DFT results

Within PBEsol, Ga$_{2}$Cu$_{4}$LaCa$_{2}$ in C2/m is found to have an enthalpy of formation of -0.30 eV per atom.

Within PBEsol, BiCaSe$_{2}$Br in C2/m is found to have a hole effective mass (harmonic mean over directions) of 1.679 m_0.

A (110) film of LaYRuCu (about 7 Å thick, with Au for the outermost Cu) was studied in HSE06, where its vacuum work function equals 3.27 eV.

Within MACE-MPA-0 (machine-learned potential), a neutral vacancy on the selenium sublattice (VSe) in InBiCu$_{2}$Se$_{4}$ in I$\bar{4}$2m (32-atom cell, chemical potentials of the pure elements) is found to have a ΔE$_{f}$ of 1.35 eV.

A neutral hydrogen interstitial defect (H$_{i}$) in AlZnY$_{2}$ in P4/mmm (supercell of 32 atoms) was studied in r2SCAN, where its density of electronic states g(E) within roughly 0.4 eV on either side of the Fermi level equals 0.520 states/eV per atom.

ReCs$_{2}$FBr$_{5}$ in I4mm was studied in r2SCAN+D3(BJ) (remark: not the ground state), where its largest local spin magnetic moment μ$_{spin}$ equals 1.618 μ_B.

The (101) facet of PtV in P4/mmm (15.4 Å thin film) was studied in HSE06 (remark: doubtful: it includes the strain energy of another functional's geometry), where its surface formation energy equals 2.61 J/m².

Within PBEsol, tin substituting for indium (SnIn) in InPO$_{4}$ in I4$_{1}$/amd (on 1 of 6 sublattice sites) (remark: doubtful) is found to have a substitutional energy of 1.36 eV.

Within r2SCAN, the (11$\bar{2}$0) facet of NaCsPH in P3m1 (10.2 Å thin film) is found to have an IP of 2.88 eV.

The (100) facet of Rh$_{2}$LaSi$_{2}$N in I4/mmm (8.0 Å thin film) was studied in r2SCAN+SOC, where its density of electronic states g(E) within roughly 0.2 eV on either side of the Fermi level equals 0.397 states/eV per atom.

Within MACE-MPA-0 (machine-learned potential), CaSr$_{2}$P$_{4}$ in Fdd2 is found to have a volume of 25.1 Å3/atom.

Within r2SCAN, yttrium substituting for barium (YBa) in AlInPd$_{2}$Ba in Cmme (on 1 of 6 sublattice sites) is found to have a substitutional energy of -0.36 eV.

Within PBEsol, a film, in (100) orientation, of La$_{3}$B$_{2}$N$_{4}$ (about 7 Å thick, with cerium in place of the outermost lanthanum) is found to have a vacuum work function of 2.81 eV.

Within r2SCAN, nitrogen substituting for oxygen (NO) in double perovskite WCoBa$_{2}$O$_{6}$ (16.7% N doping) is found to have a density of electronic states g(E) within roughly 0.4 eV on either side of the Fermi level of 0.152 states/eV per atom, a spin polarization near E$_{F}$ of -23.45 %, a total spin magnetic moment of the cell of 3.773 μ_B and a largest local spin magnetic moment μ$_{spin}$ of 2.830 μ_B.

Within MS-B86bl, a neutral vacancy on the aluminum sublattice (VAl) in AlCuIrMg in F$\bar{4}$3m (supercell of 32 atoms) (remark: doubtful) is found to have a density of electronic states g(E) within roughly 0.4 eV on either side of the Fermi level of 0.314 states/eV per atom.

Within PBEsol, a neutral vacancy on the nitrogen sublattice (VN) in Mn$_{2}$CaNAs in Cmcm (30-atom cell, chemical potentials of the pure elements) is found to have a ΔE$_{f}$ of 3.44 eV.

Within GAM, a neutral vacancy on the nitrogen sublattice (VN) in cristobalite-type PNO in I2$_{1}$2$_{1}$2$_{1}$ (supercell of 48 atoms) is found to have a total spin magnetic moment of the cell of 1 μ_B and a largest local spin magnetic moment μ$_{spin}$ of 0.225 μ_B.

Within PET-OMat-S (machine-learned potential), a neutral vacancy on the gold sublattice (VAu) in AuRbCsP in Amm2 (32-atom cell, chemical potentials of the pure elements) is found to have a ΔE$_{f}$ of 1.63 eV.

Nb3Mn7FeIn in P3m1 was studied in GAM, where its density of electronic states g(E) within roughly 0.4 eV on either side of the Fermi level equals 1.325 states/eV per atom.

TaTiAl2 in P4/mmm was studied in r2SCAN, where its volume equals 16.3 Å3/atom.

Na2Li2ZrS2O2 in C2/m was studied in HSE06, where its enthalpy of formation equals -1.91 eV per atom.

Within r2SCAN, AlPtY$_{2}$ in P4/mmm is found to have a volume of 22.3 Å3/atom.

Within rev-vdW-DF2, a neutral argon interstitial defect (Ar$_{i}$) in H$_{6}$CdI$_{2}$C$_{2}$N$_{2}$O$_{2}$ in P$\bar{1}$ (supercell of 30 atoms) is found to have a calculated maximum bandgap in the neighbourhood of the Fermi energy of 2.966 eV and a calculated HOMO-LUMO energy gap ΔE$_{HL}$ of 2.966 eV.

Within r2SCAN, Sn substituting for P in Al4PAs3 in P-4m2 (1 in 4) is found to have a calculated maximum bandgap in the neighbourhood of the Fermi energy of 1.085 eV and a calculated HOMO-LUMO energy gap ΔE$_{HL}$ of 0.000 eV.